Computed values

crystal; system; functional; remark; result
H₃PO₄-assisted hydrolysis of the Ge–Ge bond in the germanium cluster model Ge(OH)₃-GeH₃ in aqueous solution; 3 additional explicit water molecules, 1 M etchant, associative mechanism; ωB97M-V/SMD//B3LYP-D4; this method missed its lab check; "Gibbs energy of the fourth intermediate relative to the separated reactants (with the bond broken and a new group on the center, 25 °C) 162.2 kJ/mol; Gibbs energy of the product complex relative to the separated reactants (25 °C) 26.6 kJ/mol"
aqueous cleavage of the B-N bond of B(NH₂)(OH)-NHB(NH₂)₂ (a cluster model of boron nitride) by water; associative mechanism, in pure water, 3 extra water molecules treated explicitly; r²SCAN-D4/SMD//B3LYP-D4; this method missed its lab check; "Gibbs energy of the fourth intermediate relative to the separated reactants (adduct, 25 °C) 20.4 kJ/mol; Gibbs energy of the fifth transition state relative to the separated reactants (B-N breaks, 25 °C) 32.6 kJ/mol; Gibbs energy of the product complex relative to the separated reactants (25 °C) -16.1 kJ/mol"